* monoclinic PdSiS3 (C2/m), -2.25% uniaxial deformation along [010], cell otherwise fixed: r2SCAN+rVV10 energy relative to the unstrained structure 5.276 meV/atom, uniaxial stress σ (positive in tension) -3.668 GPa
* MoNi4 (I4/m), +3% biaxial strain in the (001) plane, other dimensions held: SevenNet-0 (machine-learned potential) energy relative to the unstrained structure 28.72 meV/atom, average in-plane stress (σxx + σyy)/2 (tensile > 0) 12.35 GPa
* cubic Be4Se3O (P-43m), +2% [110] uniaxial strain: GGA-PBEsol energy relative to the unstrained structure 2.753 meV/atom, uniaxial stress σ (positive in tension) 3.154 GPa
* tetragonal B2NP (I-42d), -2% [100] uniaxial strain: r2SCAN-L energy relative to the unstrained structure 5.034 meV/atom, uniaxial stress σ (positive in tension) -9.018 GPa
* KRbTl2O2 (Cm), -2.4% biaxial strain in the (010) plane, other dimensions held: r2SCAN+D3(BJ) energy relative to the unstrained structure 5.744 meV/atom, average in-plane stress (σxx + σyy)/2 (tensile > 0) -1.709 GPa
* tetragonal CuGa2AsS2 (I-4m2), +2% [100] uniaxial strain: PET-MAD-S 1.6+D3(BJ) (machine-learned potential) energy relative to the unstrained structure 2.247 meV/atom, uniaxial stress σ (positive in tension) 1.876 GPa
* monoclinic Pb3Sn3Se2Te4 (C2/m), -3% biaxial strain parallel to (010): r²SCAN energy relative to the unstrained structure 16.03 meV/atom, average in-plane stress (σxx + σyy)/2 (tensile > 0) -2.840 GPa
* monoclinic AlB2N3 (Cm), -3% uniaxial deformation along [100], cell otherwise fixed: vdW-DF-cx energy relative to the unstrained structure 6.115 meV/atom, uniaxial stress σ (positive in tension) -7.723 GPa
* tetragonal silver zinc phosphate (I-4), -0.8% biaxial strain parallel to (001): SevenNet-0 (machine-learned potential) energy relative to the unstrained structure 0.320 meV/atom, average in-plane stress (σxx + σyy)/2 (tensile > 0) -0.430 GPa
* tetragonal Mg2Zn2SeTe3 (P-4m2), sheared by +1.5% between the [100] and [001] axes: r2SCAN+SOC energy relative to the unstrained structure 0.464 meV/atom, shear component of the stress tensor 0.337 GPa
* rhombohedral ordered Mg0.5Zn0.5O (R3m), -3% [11-20] uniaxial strain: PET-OMat-S+D3(BJ) (machine-learned potential) energy relative to the unstrained structure 4.377 meV/atom, uniaxial stress σ (positive in tension) -3.977 GPa
* In4NSbPAs (Cm), +1.5% uniaxial strain along [010], other dimensions held: GGA-PBEsol energy relative to the unstrained structure 1.598 meV/atom, uniaxial stress σ (positive in tension) 1.419 GPa